First-principles data

DFT-HSE06 run on Sc4C3 (space group I-43d, No. 220), Y incorporated on the Sc sublattice, substituted fraction x = 1/32 finished: theoretical largest energy gap near the Fermi level = 1.032 eV, theoretical energy separation between the highest filled and lowest empty states = 1.032 eV
mBJ run on YLuTa2O8 (space group C2) finished: theoretical largest energy gap near the Fermi level = 5.326 eV, theoretical energy separation between the highest filled and lowest empty states = 5.326 eV